rev-vdW-DF2 predicts that Mo(CH3C(CH2)(CH3)N)((CH3)3CN) adsorbed on Mo(321) has a shortest Mo-Mo bond length at the adsorbate/surface interface of 2.42 Å, a nearest surface Mo distance from adsorbate C of 2.28 Å, a nearest surface Mo distance from adsorbate H of 2.16 Å, a nearest surface Mo distance from adsorbate N of 2.10 Å, a max. C-C bond length (adsorbate) of 1.55 Å and a d_max(Mo-N) within the adsorbate of 2.06 Å.